La on Al's site next to Zn on Al's site in α-Al2O3 in R-3c (charge 0, spin 1/2, about C1 symmetry, nucleus: Al with 6 O at 1.85 to 1.98 Å, 1.85 Å from the atom with the most spin) was studied in r2SCAN on HSE06 geometries (remark: the isotropic part lacks core polarization), where its isotropic ²⁷Al hyperfine coupling a equals -13.5 MHz and its axial ²⁷Al hyperfine coupling b (A∥ = a + 2b) equals 0.66 MHz. Within r2SCAN on HSE06 geometries, the Ga-Y pair (Ga_Al–Y_Al) in 2H-aluminum nitride (charge +1, spin 1/2, about C1 symmetry, nucleus: Al with 4 N at 1.85 to 1.91 Å, 1.91 Å from the atom with the most spin) (remark: the isotropic part lacks core polarization) is found to have an isotropic ²⁷Al hyperfine coupling a of -23.3 MHz and an axial ²⁷Al hyperfine coupling b (A∥ = a + 2b) of 0.46 MHz.